[r²SCAN] V6WRu (Amm2): d ln μ/d ln V of the magnetic moment μ = 23.0, bulk modulus under hydrostatic loading = 224 GPa